With DFT-r2SCAN, we obtain for non-crystalline Ta2N (spin polarization off, neighbour list from summed covalent radii with a 0.45 Å margin) (remark: a learned potential made the glass) a ⟨d(N–Ta)⟩ of 2.19 angstrom and a mean Ta-Ta bond length of 3.11 angstrom.
With DFT-r2SCAN, we obtain for non-crystalline TaN (spin polarization off, neighbour list from summed covalent radii with a 0.45 Å margin) (remark: a learned potential made the glass) a ⟨d(N–Ta)⟩ of 2.18 angstrom and a mean Ta-Ta bond length of 3.17 angstrom.
Calculations on non-crystalline Ta50N32O18 (spin polarization off, neighbour list from summed covalent radii with a 0.45 Å margin) with DFT-r2SCAN (remark: a learned potential made the glass) yield a ⟨d(N–Ta)⟩ of 2.17 angstrom, a ⟨d(O–Ta)⟩ of 2.14 angstrom and a mean Ta-Ta bond length of 3.18 angstrom.